{"formula": "HfZrN2", "sg": "C2/m", "xc": "PET-OMAD-S (machine-learned potential)", "V/N [Å³ per atom]": 12.0}
{"formula": "SnGe", "sg": "P63/mmc", "xc": "DFT-PBEsol", "V/N [Å³ per atom]": 23.7}
{"formula": "WRu4Ir", "sg": "Amm2", "case": "-2.4% uniaxial strain parallel to [100]", "xc": "DFT-PBEsol", "V/N [Å³ per atom]": 13.7}
{"formula": "Ce2Ru3Pt3B4", "sg": "P6/mmm", "case": "+1.5% uniaxial strain parallel to [0001]", "xc": "PET-OMat-S (machine-learned potential)", "V/N [Å³ per atom]": 13.9}